crystal & system & theory & remark & result \\
\hline
bare Mo(110) & reaction Ru(tmm)(CO)3 → Ru(tmm)(CO)2* + CO* (Ru(tmm)(CO)3 = tricarbonyl(trimethylenemethane)ruthenium) at a full inhibitor layer of aniline (bound by aniline → C6H6N* + ½ H2; 2.6 per nm²), less one molecule per cell,, 1.54 nm² cell & rev-vdW-DF2//r2SCAN+rVV10 & not checked against measurements; from a constrained structure, not a true saddle & energy of the transition state with respect to the separated reactants -3.22 eV; E$_{TS}$ − E$_{IS}$, with the adsorbed state as initial state (IS) 1.53 eV; change in transition-state energy due to the inhibitor (inhibited − uninhibited, most favorable site on each) 1.53 eV \\
gaseous SH(NEt2) & name: (diethylamido)hydridosulfur & B2GP-PLYP-D3(BJ)//ωB97X-D3(BJ) & not checked against measurements & ionization energy without geometry relaxation 8.90 eV; IE_ad 7.49 eV; adiabatic electron affinity (AEA) with the anion as a loose complex of fragments 0.16 eV; negative-ion vertical detachment energy (ion made up of loosely held fragments) 2.57 eV \\